At the r2SCAN on HSE06 geometries level, a defect pair of hafnium-site silicon and hafnium-site tin in baddeleyite-type HfO2 (charge -1, spin 1/2, about C1 symmetry, nucleus: Si with 4 O at 1.65 to 1.72 Å, part of the defect, 3.92 Å from the atom with the most spin) (remark: this charge is never the stable one; the isotropic part lacks core polarization) shows a ²⁹Si isotropic hyperfine coupling constant of -25.5 MHz and a ²⁹Si dipolar hyperfine coupling T (A∥ = a_iso + 2T) of -1.12 MHz.